{"formula": "Cu3AsS2Se2", "sg": "No. 42", "case": "Sn replacing As (Sn_{As}), 1 out of 4", "xc": "r²SCAN+D3(BJ)", "substitution energy [eV]": -1.23}
{"formula": "LaSn2Sb", "sg": "P4/mmm", "case": "Ge substituting for Sb, 1 in 8", "xc": "PET-OMAD-S (machine-learned potential)", "substitution energy [eV]": 0.29}
{"formula": "Ti4Mn3Rh", "sg": "No. 47", "case": "Re replacing Mn (Re_{Mn}) (site 1 of 2), 1 out of 12", "xc": "MACE-MPA-0 (machine-learned potential)", "substitution energy [eV]": 0.14}
{"formula": "half-Heusler TiPtGe", "sg": "F-43m", "case": "Se substituting for Ti, 1 in 8", "xc": "MACE-MPA-0+D3(BJ) (machine-learned potential)", "substitution energy [eV]": 2.46}